Y₂CaTe₄ (space group C2/m, #12)
functional: HSE06
calculated bandgap: 1.65 eV

RuMgLaSrO₆ (space group Pc, #7)
functional: Boltzmann equation in the hybrid HSE06
ratio of coherences' conductivity κC to total lattice thermal conductivity at 300 K (Boltzmann equation, HSE06): 12.45 %
mode-averaged phonon linewidth normalized by frequency at 300 K with the HSE06 hybrid functional: 2.7 %

InMg₂PN₄ (space group Pmn2₁, #31)
functional: r2SCAN
density: 4.37 g/cm3
formation energy with respect to competing phases: 8 meV/atom
E_coh: 4.41 eV per atom

ZrSc₂Te₄ (space group C2/m, #12)
functional: r2SCAN
net magnetization: 0.00 μB per atom

BiLuO₄ (space group P4/nbm, #125)
functional: HSE06
enthalpy of formation: -1.97 eV per atom

In₂ZnTeSe₃ (space group P2/m, #10)
functional: a photodiode's simulation (drift-diffusion, with HSE06's gap and carriers and r2SCAN+rVV10's spectrum)
η × f_3dB: 0.00 GHz
quantum efficiency at a wavelength of 980 nm: 0.00 %

Al₂Zn₉La (space group I4₁/amd, #141)
functional: LDA
atomic volume: 15.3 Å3/atom

chalcopyrite lithium aluminum telluride
functional: r2SCAN with independent particles and HSE06's gap
Vd: 11.6
polarization anisotropy of the absorption onset: 0.15 eV
ion-clamped dielectric constant within the independent-particle approximation (IPA): 5.75
photovoltaic efficiency limit for an absorber thickness of 500 nm: 0.7 %
α at λ = 589 nm: 0.00 per μm

ScCuBaS₃ (space group Cmcm, #63)
functional: strained cells' stresses (r2SCAN)
longitudinal elastic constant supplied to AMSET: 117 GPa

RaLu2O4 (space group Cmcm)
functional: PBE0
calculated Eg^dir: 5.21 eV
bandgap calculated with spin–orbit coupling (SOC): 5.11 eV
density: 9.75 g/cm3
formation energy with respect to competing phases: 83 meV/atom

GaAl3O6 (space group P-1)
functional: HSE06
net magnetization: 0.00 μB per atom

BiLa₂O₅ (space group P2₁/c, #14)
functional: r2SCAN
density: 7.31 g/cm3
formation energy with respect to competing phases: 82 meV/atom
E_coh: 5.77 eV per atom
total DOS at the Fermi energy: 0.06 per eV per atom

Hf₂B₃ (010) surface (space group Cmcm, #63)
functional: r2SCAN
E_surf: 2.24 J/m^2

CoTa₈ (space group I4/mmm, #139)
functional: r2SCAN+rVV10
remark: the magnetic order is undecided
maximum local magnetic moment: 1.39 μ_B
magnetization: 0.03 T
abs((N_↑ − N_↓)/(N_↑ + N_↓)) at EF: 8 %
ferromagnetic stabilization energy relative to the lowest competing magnetic order: 4 meV per magnetic atom

double perovskite TaInCa₂O₆
functional: fully quasi-harmonic phonons in HSE06 (with r2SCAN's k-mesh correction)
HSE06 fully quasi-harmonic mean linear CTE at 300 K: 8.8 ×10⁻⁶ K⁻¹

MnCs₃F₇ (space group P4/mbm, #127), wavelength: 193
functional: HSE06
real part of the complex refractive index at 193 nm from HSE06 bands: 1.99
double refraction at 193 nm calculated from HSE06 hybrid-functional bands: 0.040

SnAg₂SeS₂ (space group Cmc2₁, #36)
functional: HSE06+D3
calculated Eg^dir: 1.15 eV
bandgap calculated with spin–orbit coupling (SOC): 1.14 eV
density: 5.38 g/cm3
formation energy with respect to competing phases: 53 meV/atom

AlFeHf (space group Amm2, #38)
functional: r2SCAN
remark: the magnetic order is undecided
maximum local magnetic moment: 2.42 μ_B
magnetization: 0.00 T
abs((N_↑ − N_↓)/(N_↑ + N_↓)) at EF: 0.00 %
ferromagnetic stabilization energy relative to the lowest competing magnetic order: -8 meV per magnetic atom

GaDy₄S₂ (space group Cmcm, #63)
functional: anisotropic Eliashberg theory in r2SCAN
r2SCAN superconducting critical temperature from the anisotropic Eliashberg equations with any spin–orbit coupling (SOC) correction applied: 0.5 K

LiRa3Ti5Ta3O21 (space group Cmc21)
functional: r2SCAN
calculated bandgap: 2.70 eV

Ca5Au3 (space group I4/mcm)
functional: r2SCAN+rVV10, from the optical spectrum
Drude plasma frequency: 3.05 eV

zirconia (ZrO₂) (space group P4₂/nmc, #137)
functional: r2SCAN
bulk elastic modulus: 189 GPa
experiment: ZrO2 (ZrO2 type, 7-coordinated, P21/c): bulk modulus 210 GPa

Ga₅CuSe₈ (space group P4̄2m, #111)
functional: HSE06
calculated Eg^dir: 1.57 eV

MgCd7O8 (space group P3m1)
functional: strained cells' levels (r2SCAN, without spin-orbit coupling)
electron deformation potential: 1.2 eV